When rhombohedral B13C2 (0001) on top of palmierite-type Ba3P2O8 (0001) is calculated with r²SCAN+rVV10 with HSE06 band edges (remark: this method failed a lab check: a barrier's change between two metals on one substrate), the Schottky barrier height for electrons is 3.45 eV and the Schottky barrier height for holes is 3.61 eV.
When CaSi in contact with GaN (10-10) is calculated with r²SCAN with HSE06 band edges (remark: this method failed its lab check), the Schottky barrier height for electrons is 0.67 eV and the Schottky barrier height for holes is 2.48 eV.